{"compound": "Al3In4P6Sb", "space_group": "R3m", "method": "HSE06", "calculated min. direct gap [eV]": 1.164, "hole effective mass (harmonic mean over directions) [m₀]": 0.295}
{"compound": "sodium zinc fluoride", "space_group": "R3c", "method": "LDA (VWN)", "calculated min. direct gap [eV]": 3.653}